Calculated properties

r2SCAN+rVV10 predicts that a free-standing (111) film of 10 cation layers cut from polar orthorhombic (Pca21) Hf0.5Zr0.5O2 (polar axis c, Hf and Zr in alternate planes, with 4 H2O taken up on each face and 1 × (H⁺ taken off on the positive face and H⁺ added on the negative face) per 45 Å² cell) (remark: not checked against measurements) has a specific surface energy (mean of both faces, relative to the crystal and free H2O at 0 K) of -0.3 J/m², an E − E_ref (ref.: bulk monoclinic P21/c with isolated H2O at 0 K) of -4.3 meV per cation, a parent bulk phase energy with the monoclinic (P21/c) bulk set to zero of 38.7 meV per cation and an energy change per cell on H2O uptake, relative to the bare film (negative if favourable) of -12.023 eV.
LDA on r2SCAN+rVV10 geometries gives an isolated slab with 6 metal-atom layers built from bulk P42/nmc ZrO2 in the (001) orientation (hkl relative to a 3.6 Å × 3.6 Å × 5.2 Å cell, unpassivated) (remark: not checked against measurements; it may have no barrier to the lower form; only metastable) a specific surface energy (mean of both faces) of 1.7 J/m², an E − E(bulk monoclinic P21/c) of 502.1 meV per cation and a magnitude of the vacuum-level step across the film of 0.00 eV.